Calculated properties

Ca4TeO3 in Pm-3m, #221 | DFT-PBEsol | direction-averaged optical dielectric constant: 5.101 | polarization-averaged long-wavelength refractive index: 2.259 | birefringence n∥ − n⊥ relative to the optic axis: 0.000
CsSnSe3 in P-1, #2 | DFT-PBEsol (remark: doubtful) | direction-averaged optical dielectric constant: 6.412 | polarization-averaged long-wavelength refractive index: 2.532